Calculated properties

- low-density non-crystalline InGaZnO4 (mass density 5.24 g/cm³), Ga atom (bonded to 4 O at 1.83 to 1.86 Å), defect-free, quenched sample 7: r²SCAN (remark: such values missed their lab check; a learned potential made the glass) quadrupole coupling C_Q of ⁷¹Ga 12.8 MHz, field-gradient asymmetry η 0.42